We ran optB88-vdW on a sheet of HfS3 (space group P21/m) (1 layer) and found that its electron affinity χ is 4.9 eV.